Formula; Space group; Case; Functional; Density of states N(E) averaged over approximately E_F ± 0.4 eV [states/eV per atom]
VCoIrSi₃; R3m, rhombohedral; 2 + 2 superlattice; vdW-DF-cx; 0.428